DFT results

| formula | symmetry | theory | remark | result |
|---|---|---|---|---|
| TlPmMo₂O₈ | P4/nnc | r2SCAN shifted to the HSE06 gap | 4f levels left out | energy at which direct absorption first reaches 1 per micrometre 4.66 eV; calculated absorption onset relative to the band gap 0.08 eV; energy at which direct absorption first reaches 10 per micrometre 4.98 eV; 589 nm absorption coefficient due to k-conserving transitions 0.00 per μm; limiting efficiency of a 0.5-micrometre-thick solar cell based on the direct absorption spectrum 0.0 % |
| ThRe₄Si₂ | Pnnm | r²SCAN | - | elastic tensor component C11 301 GPa; elastic tensor component C12 202 GPa; elastic tensor component C13 158 GPa; elastic tensor component C22 377 GPa; elastic tensor component C23 151 GPa; elastic tensor component C33 389 GPa |